Simulation summary

Compound & Symmetry & Method & Remark & ΔE_f [eV atom⁻¹] \\
\hline
TiMoSe₃Te & P3m1, trigonal & GGA-PBE & doubtful: it includes the strain energy of another functional's geometry & -0.7 \\
AgMnGeO₄ & P6₂22, hexagonal & PBE+U & - & -1.6 \\
Si₅GeN₈ & Cc, monoclinic & GGA-PBEsol & doubtful: it includes the strain energy of another functional's geometry & -1.1 \\
Be₃Mn₅Co₄O₁₆ & C2, monoclinic & PBE+U & - & -1.9 \\